Calculated properties

a shorted capacitor of polar (Pca21) Hf0.5Zr0.5O2 (001) between W(110) electrodes (8 cation planes thick, ordered alloy, bcc W strained to fit the film, abrupt single-domain model, polarization counted from cubic fluorite, with Al in place of all the outermost cations and 1/2 O removed for each outermost cation at its top interface) was studied in r2SCAN+rVV10 (remark: not checked against measurements), where its ΔΦ$_{Bn}$ (mean of top and bottom interfaces, up minus down polarization) equals -0.67 eV, its E$_{up}$ − E$_{down}$ per unit area equals -0.42 J/m² and its first-order offset voltage applied to the top electrode to make P$_{up}$ and P$_{down}$ equally stable equals 0.40 V.